B on Si's site with added H near the interface of pseudomorphic Si0.75Ge0.25 on Si(001), 3.4 Å into the Si0.75Ge0.25 from interface 1 / HISS (remark: one site in one model; one charge is only metastable; the passivant doesn't stay bonded at the defect; the same calculation in HSE06 missed its lab check) / ε(0/-2) − E$_{VBM}$, Si$_{0.75}$Ge$_{0.25}$: 1.31 eV